Simulation summary

| compound | symmetry | system | theory | remark | result |
|---|---|---|---|---|---|
| Mn₂GeI₆ | - | neutral point defect Mn_Ge in a sheet, calculated in a cell of 36 atoms | PBEsol | not the ground state | electron affinity χ 4.19 eV |
| Pb3Sc4O9 | R-3m | - | MACE-MPA-0+D3(BJ) (machine-learned potential) | - | volume 14.0 Å3/atom |
| Mg₄As₂N | Fmmm | - | PBEsol | - | volume 16.8 Å3/atom |
| YNiGa(010) surface | Pnma | d_slab = 8.5 Å | PBEsol | - | surface energy 1.55 J m⁻² |
| AgCu4Zn5 | P4/mmm | (101) surface, 11.2 Å film | vdW-DF3-opt1 | - | vacuum work function 4.62 eV |
| InGaAl₃N₅ | Cm | neutral point defect V_N (next to 2 Al and 2 Ga), calculated in a cell of 30 atoms | r²SCAN+rVV10 | doubtful | total spin moment ms of the cell 0.371 μ_B; largest atomic spin magnetic moment 0.028 μ_B |
| RbVN₂ | Fd-3m | point defect C_N, 1 of 16 replaced | LDA | doubtful: it includes the strain energy of another functional's geometry | substitutional energy 3.99 eV |
| AlB₂(10-11) surface | P6/mmm | d_slab = 10.2 Å | r2SCAN | - | density of states within about 0.2 eV of the Fermi energy 0.085 states/eV per atom |
| Ti2Al | P-62m | (10-10) surface, 13.0 Å film | HSE06 | - | density of states within about 0.2 eV of the Fermi energy 0.346 states/eV per atom |
| delta-AuSn | P63/mmc | - | optB88-vdW | - | density of states within about 0.4 eV of the Fermi energy 0.327 states/eV per atom |
| BaNiGe | Pnma | - | vdW-DF2 | - | density of states within about 0.4 eV of the Fermi energy 0.630 states/eV per atom |
| HfAg₃ | P4/nmm | neutral point defect Hᵢ, supercell of 32 atoms, under hafnium-rich conditions | r2SCAN | - | formation energy -0.32 eV |
| VRu₂Ga | Fm-3m | - | PET-MAD-S 1.6 (machine-learned potential) | - | volume 13.4 Å3/atom |
| Sr₂IrN₂ | I4/mmm | - | HSEsol | - | computed band-gap energy 0.00 eV |
| Fe₇Co | P-6m2 | point defect Mn_Fe (site 2 of 4), 14.3% Mn-doped | PBEsol | doubtful: the cells may be in different spin or electronic states, so their differences needn't come from the stated change | density of states within about 0.4 eV of the Fermi energy 1.340 states/eV per atom |
| SrCuNiP₂ | I-4m2 | point defect Zn_Ni, 1 of 5 replaced | PBEsol+DMFT | - | largest persistent d-electron local moment in the paramagnet 0.057 μ_B; max. instantaneous d moment 0.941 μ_B |